Simulation summary

rhombohedral LaAlO3 (R-3c), Ca on La's site next to N on O's site; HSE06 hybrid DFT (remark: Ca_La–N_O(+6) may not be converged); binding energy of the complex (Fermi level at the valence band maximum, > 0 is attractive) 2.18 eV